First-principles data

formula & space group & method & result \\
\hline
Co$_{6}$RhPt & P$\bar{6}$m2 & DFT (r2SCAN) & DOS at the Fermi level (SOC included) 0.78 per eV per atom; atomisation energy per atom including spin-orbit effects 4.82 eV/atom \\
CsTiP$_{2}$S$_{8}$ & Cc & r2SCAN+rVV10 & NN P–S separation 1.95 Å; S–S nearest-neighbor distance 2.03 Å; NN Ti–S separation 2.41 Å; NN Cs–S separation 3.60 Å \\
C$_{9}$H$_{9}$FN$_{2}$O & P$\bar{1}$ & r2SCAN+rVV10 shifted to the HSE06 gap & long-wavelength index of refraction 1.81; electronic part of the relative permittivity (ε$_{el}$) 3.29; optical constant n at 589 nm 1.89; optical anisotropy Δn in the long-wavelength limit 0.614; birefringence value (Δn) at λ = 589 nm 0.740; ν$_{d}$ 14 \\
Pt2PdGa & P4/mmm & DFT (r2SCAN) & DOS at the Fermi level (SOC included) 0.71 per eV per atom \\
C$_{14}$H$_{11}$Br$_{2}$N & P2$_{1}$ & r2SCAN+rVV10 & volume per atom 10.6 Å³ per atom \\
Ba$_{3}$WO$_{6}$ & P2$_{1}$/c & DFT (r2SCAN) & mean net atomic charge of Ba from Bader analysis 1.58 e; mean net atomic charge of W from Bader analysis 3.14 e; mean net atomic charge of O from Bader analysis -1.31 e \\
CsTi(C$_{2}$O$_{4}$)$_{2}$·5H$_{2}$O & P2$_{1}$/m & r2SCAN+U+rVV10 & number of electrons in occupied 2p states per C atom 1.5; centroid of the occupied C 2p PDOS (E$_{VBM}$ = 0) -6.95 eV; number of electrons in occupied 2p states per O atom 4.8; centroid of the occupied O 2p PDOS (E$_{VBM}$ = 0) -5.21 eV \\
KMnHP3O10 & C2/c & r2SCAN+U & mean net atomic charge of K from Bader analysis 0.92 e; mean net atomic charge of Mn from Bader analysis 1.99 e; mean net atomic charge of H from Bader analysis 0.68 e; mean net atomic charge of P from Bader analysis 3.89 e; mean net atomic charge of O from Bader analysis -1.52 e \\
TaSe$_{5}$ & Cmcm & r2SCAN+rVV10 & N(E$_{F}$) 0.24 per eV per atom \\
FePd6Au3 & P21/m & DFT (r2SCAN) & on-site magnetic moment m_Fe 3.57 μ_B \\
Sc$_{3}$Au$_{2}$Ga$_{3}$ & Cmcm & DFT (r2SCAN) & interband contribution to ε$_{2}$ at 3 eV 12; interband contribution to ε$_{2}$ at 5 eV 11 \\
LuCoC$_{2}$ & Amm2 & DFT (r2SCAN) & number of electrons in occupied 5d states per Lu atom 2.0; occupied Lu 5d band centre relative to E$_{F}$ -4.24 eV; number of electrons in occupied 4f states per Lu atom 14; occupied Lu 4f band centre relative to E$_{F}$ -4.65 eV; number of electrons in occupied 3d states per Co atom 7.8; occupied Co 3d band centre relative to E$_{F}$ -1.94 eV \\
Ba$_{2}$Ni$_{3}$Ga$_{5}$ & Ibam & DFT (r2SCAN) & E$_{form}$ -0.33 eV/atom \\
BeP2 & P21/c & DFT (r2SCAN) & C$_{11}$ 164 GPa; C$_{12}$ 55.3 GPa; C$_{13}$ 39.8 GPa; C$_{22}$ 181 GPa; C$_{23}$ 24.7 GPa; C$_{33}$ 197 GPa \\
LaNi$_{2}$Ir & R3m & DFT (r2SCAN) & interband contribution to ε$_{2}$ at 0.5 eV 34; interband contribution to ε$_{2}$ at 0.75 eV 42; interband contribution to ε$_{2}$ at 1 eV 41; interband contribution to ε$_{2}$ at 1.25 eV 32; interband contribution to ε$_{2}$ at 1.5 eV 25; interband contribution to ε$_{2}$ at 2 eV 19 \\
LaMn$_{2}$GeN & Cmcm & DFT (r2SCAN) & B/G 1.44; speed of sound (longitudinal) 5.26 km s⁻¹; shear-wave speed c$_{s}$ 3.16 km s⁻¹; mean acoustic wave velocity 3.49 km s⁻¹; Debye temperature θ$_{D}$ 407 K; minimum lattice thermal conductivity κ$_{min}$ 0.99 W m-1 K-1 \\
Cs$_{2}$NaRhBr$_{6}$ & P$\bar{3}$m1 & r2SCAN+rVV10 & energy separation between the two highest valence bands 0.00 eV \\
PbYInBr$_{6}$ & P$\bar{3}$1c & r2SCAN+rVV10 & modulus of the indium nuclear quadrupole coupling e²Qq/h 13.9 MHz; position of the highest-frequency peak in the indium NQR spectrum 2.31 MHz; bromine electric field gradient (V$_{zz}$) -12.0 ×10²¹ V/m²; bromine electric field gradient (EFG) asymmetry parameter 0.25; modulus of the bromine nuclear quadrupole coupling e²Qq/h 89.7 MHz; position of the highest-frequency peak in the bromine NQR spectrum 45.3 MHz \\
CaMoO$_{3}$ & P$\bar{1}$ & hybrid DFT (HSE06) & max abs(m) in Mo atomic spheres 1.50 μ_B \\
TeCl & C2/m & r2SCAN+rVV10 shifted to the HSE06 gap & long-wavelength index of refraction 3.07; electronic part of the relative permittivity (ε$_{el}$) 9.41; optical constant n at 589 nm 3.75; optical anisotropy Δn in the long-wavelength limit 0.521; birefringence value (Δn) at λ = 589 nm 0.900; direct absorption onset at α = 1 μm⁻¹ 2.05 eV \\
Fe2Ti3P6O24Te & P1 & hybrid DFT (HSE06) & theoretical bandgap energy 1.66 eV \\
K$_{3}$AgTe$_{4}$ & Immm & r2SCAN+rVV10 & number of electrons in occupied 3p states per K atom 6.0; occupied K 3p band centre relative to E$_{F}$ -14.35 eV; number of electrons in occupied 4d states per Ag atom 9.8; occupied Ag 4d band centre relative to E$_{F}$ -4.74 eV; number of electrons in occupied 5s states per Te atom 1.9; occupied Te 5s band centre relative to E$_{F}$ -10.82 eV \\
YCo2GaC & Cmcm & DFT (r2SCAN) & magnetic moment 0.00 μB/atom \\
Ti$_{4}$Pt$_{3}$Cu$_{4}$ & Immm & DFT (r2SCAN) & magnetic moment 0.00 μB/atom \\